Within DFT-HSE06, La on Zr's site next to a vacancy of O in monoclinic ZrO2 (P21/c) (charge +2, spin 1/2, on the O site with 3 Zr at a mean 2.09 Å, about C1 symmetry, nucleus: O with 3 Zr at 2.04 to 2.16 Å, 2.77 Å from the atom with the most spin) is found to have a l = 1 component of the spin population in the atom's PAW sphere of 0.034 electrons.
The (Al$_\text{Ti}$ + H$_\text{i}$) complex in tetragonal TiSrO$_{3}$ (No. 140) (charge +1, spin 1/2, about C1 symmetry, nucleus: O with 1 H at 1.82 Å, 1 Al at 1.89 Å, 1 Ti at 2.22 Å and 3 Sr at 2.71 to 2.86 Å, 2.37 Å from the atom with the most spin) was studied in DFT-HSE06 (remark: some of the distortion may be the host's own), where its l = 1 component of the spin population in the atom's PAW sphere equals 0.354 electrons.
Within DFT-HSE06, the (In$_\text{Hf}$ + Lu$_\text{Hf}$) complex in monoclinic HfO$_{2}$ (No. 14) (charge -1, spin 1/2, about C1 symmetry, nucleus: O with 2 Hf at 2.01 to 2.03 Å and 1 Lu at 2.25 Å, 2.79 Å from the atom with the most spin) (remark: this charge is never the stable one) is found to have a l = 1 component of the spin population in the atom's PAW sphere of 0.020 electrons.
The Mn$_\text{Al}$ defect in AlN (charge +2, spin 1, about C3v symmetry, nucleus: N with 1 Mn at 1.80 Å and 3 Al at 1.98 to 2.00 Å, 1.8 Å from the atom with the most spin, mean of 3 alike) was studied in DFT-HSE06, where its l = 1 component of the spin population in the atom's PAW sphere equals -0.056 electrons.
Within DFT-HSE06, Ru on Ga's site in wurtzite GaN (P63mc) (charge -1, spin 2, about Cs symmetry, nucleus: N with 3 Ga at 1.90 Å and 1 Ru at 2.15 Å, 2.15 Å from the atom with the most spin, mean of 2 alike) (remark: the ground state is unsure) is found to have a l = 1 component of the spin population in the atom's PAW sphere of 0.079 electrons.
Within DFT-HSE06, the (Si$_\text{La}$ + O$_\text{i}$) complex in hexagonal La$_{2}$O$_{3}$ (No. 164) (charge 0, spin 1/2, about C1 symmetry, nucleus: O with 1 Si at 1.65 Å and 3 La at 2.59 to 3.15 Å, part of the defect, 2.2 Å from the atom with the most spin) (remark: this charge is never the stable one) is found to have a l = 1 component of the spin population in the atom's PAW sphere of 0.347 electrons.
Within DFT-HSE06, the (F$_\text{O}$ + F$_\text{O}$) complex in alpha-quartz GeO$_{2}$ (charge +1, spin 1/2, about C1 symmetry, nucleus: O with 2 Ge at 1.75 Å, 1.75 Å from the atom with the most spin) (remark: this charge is never the stable one) is found to have a l = 1 component of the spin population in the atom's PAW sphere of 0.063 electrons.
Within DFT-HSE06, C on O's site next to C on O's site in alpha-Al2O3 (R-3c) (charge +1, spin 1/2, about C1 symmetry, nucleus: O with 4 Al at 1.84 to 1.98 Å, 3.74 Å from the atom with the most spin) is found to have a l = 1 component of the spin population in the atom's PAW sphere of 0.014 electrons.
Within DFT-HSE06, the (Hf$_\text{Si}$ + O$_\text{i}$) complex in alpha-quartz SiO$_{2}$ (charge +2, spin 1, about C1 symmetry, nucleus: O with 1 O at 1.22 Å and 1 Si at 1.90 Å, 1.22 Å from the atom with the most spin) is found to have a l = 1 component of the spin population in the atom's PAW sphere of 0.572 electrons.
The (Ag$_\text{Zn}$ + Al$_\text{Zn}$) complex in ZnO (charge +1, spin 1/2, about C1 symmetry, nucleus: O with 3 Zn at 1.97 to 1.99 Å and 1 Ag at 2.12 Å, 2.12 Å from the atom with the most spin) was studied in DFT-HSE06, where its l = 1 component of the spin population in the atom's PAW sphere equals 0.234 electrons.
The (C$_\text{N}$ + V$_\text{N}$) complex in hexagonal BN (at the measured lattice, charge +1, spin 1/2, about Cs symmetry, nucleus: N with 3 B at 1.44 to 1.45 Å, 2.58 Å from the atom with the most spin) was studied in DFT-HSE06, where its l = 1 component of the spin population in the atom's PAW sphere equals 0.018 electrons.
Within DFT-HSE06, the (N$_\text{O}$ + N$_\text{O}$) complex in zircon-type HfSiO$_{4}$ (charge -1, spin 1/2, about C1 symmetry, nucleus: N with 1 Si at 1.65 Å and 2 Hf at 2.03 to 2.19 Å, part of the defect, 2.74 Å from the atom with the most spin) (remark: this charge is never the stable one) is found to have a l = 1 component of the spin population in the atom's PAW sphere of 0.104 electrons.
Within DFT-HSE06, the Y$_\text{Hf}$ defect in ordered Hf$_{0.5}$Zr$_{0.5}$O$_{2}$ (No. 7) (polar orthorhombic phase, Hf and Zr in alternate (001) planes, charge +1, spin 1, about C1 symmetry, nucleus: O with 1 Hf at 2.01 Å, 1 Zr at 2.13 Å and 1 Y at 2.40 Å, 2.36 Å from the atom with the most spin) (remark: a lower, rearranged state exists; the defect's images may have set the spin's place) is found to have a l = 1 component of the spin population in the atom's PAW sphere of 0.268 electrons.
K on Ga's site in beta-Ga2O3 (C2/m) (charge +2, spin 2, on the Ga site with 4 O at a mean 1.84 Å, about C1 symmetry, nucleus: O with 2 Ga at 1.97 to 1.99 Å and 1 K at 2.23 Å, with the most spin) was studied in DFT-HSE06 (remark: a lower, rearranged state exists; the ground state is unsure), where its l = 1 component of the spin population in the atom's PAW sphere equals 0.705 electrons.
The (O$_\text{C}$ + Sn$_\text{C}$) complex in C (No. 227) (charge -1, spin 1/2, about C1 symmetry, nucleus: O with 1 C at 1.30 Å and 1 Sn at 1.84 Å, part of the defect, 1.87 Å from the atom with the most spin) was studied in DFT-HSE06, where its l = 1 component of the spin population in the atom's PAW sphere equals 0.049 electrons.
Within DFT-HSE06, the (B$_\text{Mg}$ + Ti$_\text{Mg}$) complex in MgO (charge -1, spin 1, about Cs symmetry, nucleus: O with 5 Mg at 1.98 to 2.06 Å, 4.7 Å from the atom with the most spin) is found to have a l = 1 component of the spin population in the atom's PAW sphere of 0.004 electrons.
The (N$_\text{O}$ + V$_\text{Y}$) complex in cubic Y$_{2}$O$_{3}$ (charge -1, spin 1/2, on the Y site with 6 O at a mean 2.28 Å, about C1 symmetry, nucleus: O with 4 Y at 2.26 to 2.34 Å, 2.89 Å from the atom with the most spin) was studied in DFT-HSE06 (remark: this charge is never the stable one), where its l = 1 component of the spin population in the atom's PAW sphere equals 0.017 electrons.